We ran r²SCAN on Ta5Nb2V (space group Pbam) and found that its Ta 5d electron count per atom (filled states) is 4.0, its tantalum 5d band centre (filled states only, Fermi level at zero) is -1.74 eV, its Nb 4d electron count per atom (filled states) is 4.3, its niobium 4d band centre (filled states only, Fermi level at zero) is -1.77 eV, its V 3d electron count per atom (filled states) is 3.8 and its vanadium 3d band centre (filled states only, Fermi level at zero) is -1.47 eV. When beta-quartz-type AlPO4 is calculated with r²SCAN, the Al 3p electron count per atom (filled states) is 0.7, the occupied Al 3p band center relative to the valence band maximum is -4.45 eV, the P 3p electron count per atom (filled states) is 1.1, the occupied P 3p band center relative to the valence band maximum is -5.25 eV, the O 2p electron count per atom (filled states) is 5.1 and the occupied O 2p band center relative to the valence band maximum is -2.75 eV.